Computed values

Calculations on the gas-phase dissociative electron attachment e⁻ + GeH(NMe2)2 → Ge(NMe2)2⁻ + H with CCSD(T)//ωB97X-D3(BJ) (remark: not checked against measurements) yield a 0 K thermochemical threshold energy of 1.24 eV.